Computed values

ordered Sn0.2Ge0.8Se0.4Te0.6 (Cm), (010) slab, 4.1 Å film | DFT (PBE) | calculated Eg 0.70 eV
ordered CdSe0.8Te0.2 (I-4m2), (100) slab, 6.7 Å film | optB88-vdW | E_vac − E_CBM 4.17 eV
NaCl-type ScS, (110) slab, 3.6 Å film | DFT (PBEsol) | work function 3.16 eV
RbKGeF6 (P3m1) | DFT (PBE) | calculated Eg 5.80 eV
ordered GeS0.5Te0.25Se0.25 (Pc) | revPBE (remark: doubtful: it includes the strain energy of another functional's geometry) | mixing enthalpy with respect to Pmn21 Ge2SSe and Pmn21 Ge2STe 4.817 meV/atom
HfSn2S5Se (Cm), sheet, 1 layer | r2SCAN+D3(BJ)+SOC (remark: doubtful: it includes the strain energy of another functional's geometry) | ΔEf -0.87 eV atom⁻¹
ordered Sn0.5Ge0.5Se (Pm) | PET-OMat-S (machine-learned potential) | mean atomic volume 26.6 Å^3/atom
KAuS (Cmcm), neutral interstitial gold, 24-atom cell, from the pure elements | revPBE+D3(BJ) (remark: doubtful: it includes the strain energy of another functional's geometry) | formation enthalpy 2.68 eV
TaN, (10-10) thin film, about 8 Å thick, with V for the outermost Ta | DFT (PBE) | net spin moment 0.30 μB/atom
WC-type MoP | PW91 (remark: doubtful: it includes the strain energy of another functional's geometry) | ΔEf -0.68 eV atom⁻¹
NbMo (Cmmm), (100) slab, 11.3 Å film | DFT (PBE) | mean nearest-neighbour (NN) spacing 2.712 Å | slab thickness d between the centres of the outermost atoms 9.617 Å | shortest interatomic distance 2.634 Å
ordered Hf0.5Ti0.5Si (P21/m), (010) slab, 3.7 Å film | DFT (PBE) | work function 4.16 eV
GaNb4Se8 (F-43m), Te substituting for Se (3-fold site), 12.5% Te | DFT (PBE) (remark: doubtful) | density of electronic states g(E) within roughly 0.4 eV on either side of the Fermi level 0.490 states/eV per atom
ordered W0.5Mo0.5Se0.5Te1.5 (P21/m), free-standing 2D crystal, 2 layers | r2SCAN+rVV10 | energy of cleavage 0.35 J/m2
NiAl3 (C2/m), (010) surface, 5.6 Å film | DFT-LDA | calculated Eg 0.00 eV; vs experiment: bulk NiAl3 (Pnma): band gap 0 eV (metallic, no gap)
Ti3AlN4 (P3m1), neutral N vacancy (site 3 of 4), 32-atom cell, from the pure elements | PET-MAD-S 1.6 (machine-learned potential) | formation enthalpy 4.78 eV